Computed values

Formula	Space group	Case	Method	Computed VBM–CBM gap [eV]
La2OS2	Cmc2_1	(010) surface plane, 22.9 Å film	HSE06	2.82